Task: estimate the DFT-LDA result for SnGe5Si2 (space group P3m1) (P3m1 order with 40% unlike pairs) (remark: doubtful: it includes the strain energy of another functional's geometry).
Answer: energy relative to the P3m1 order with 20% unlike pairs 1.770 meV/atom

Q: What does GFN1-xTB (tight binding) give for In2GaAlN4 (space group P3m1) (P3m1 order with 40% unlike pairs)?
A: The energy relative to the P3m1 order with 20% unlike pairs is -20.07 meV/atom.

Q: What does r2SCAN+D3(BJ) give for SnSSe (space group P3m1) (P3m1 order with 40% unlike pairs) (remark: doubtful: it includes the strain energy of another functional's geometry)?
A: The energy relative to the P3m1 order with 20% unlike pairs is 1.427 meV/atom.

Q: What does HSE give for Cd2Hg3ZnTe6 (space group P3m1) (P3m1 order with 30% unlike pairs) (remark: doubtful: it includes the strain energy of another functional's geometry)?
A: The energy relative to the P3m1 order with 20% unlike pairs is 0.527 meV/atom.